- Na2SrMg(PO4)2 in C2/c: r2SCAN + SOC VB spin splitting 0.00 meV, spin-splitting coefficient αVB 0.00 eV Å, conduction band spin-splitting energy 0.00 meV, coefficient α of the linear-in-k spin splitting in the conduction band 0.00 eV Å
- Li4PbPtO6 in C2: r2SCAN + SOC VB spin splitting 81 meV, conduction band spin-splitting energy 0.00 meV, coefficient α of the linear-in-k spin splitting in the conduction band 0.09 eV Å